DFT results

| Formula | Space group | Functional | Result |
|---|---|---|---|
| TaNi6Sn | P4/mmm | r2SCAN meta-GGA | average QTAIM charge of Ta 1.36 e; average QTAIM charge of Ni -0.31 e; average QTAIM charge of Sn 0.50 e |
| Ga1 Pd1 Rh1 Zr1 | F-43m, cubic | r2SCAN meta-GGA | average QTAIM charge of Zr 1.73 e; average QTAIM charge of Rh -1.09 e; average QTAIM charge of Pd -0.85 e; average QTAIM charge of Ga 0.21 e |
| La5 Se4 Zn1 | I4/m, tetragonal | r2SCAN+rVV10 | average QTAIM charge of La 1.50 e; average QTAIM charge of Zn -1.58 e; average QTAIM charge of Se -1.48 e |
| Cs5AgBr4 | I4/mmm | r2SCAN+rVV10 | average QTAIM charge of Cs 0.81 e; average QTAIM charge of Ag -0.70 e; average QTAIM charge of Br -0.84 e |
| Bi2 Ga4 In5 | C2/m, monoclinic | r2SCAN meta-GGA | average QTAIM charge of In 0.21 e; average QTAIM charge of Ga -0.11 e; average QTAIM charge of Bi -0.31 e |
| Ba1 P1 Sn1 | P4/nmm, tetragonal | r2SCAN+rVV10 | average QTAIM charge of Ba 1.35 e; average QTAIM charge of Sn 0.07 e; average QTAIM charge of P -1.42 e |
| Ba7 F34 Fe6 Mn1 | C2/m, monoclinic | r2SCAN+U | average QTAIM charge of Ba 1.76 e; average QTAIM charge of Mn 1.67 e; average QTAIM charge of Fe 2.13 e; average QTAIM charge of F -0.79 e |
| K1 O1 Sb1 Se1 | Cc, monoclinic | r2SCAN+rVV10 | average QTAIM charge of K 0.83 e; average QTAIM charge of Sb 1.45 e; average QTAIM charge of O -1.29 e; average QTAIM charge of Se -0.99 e |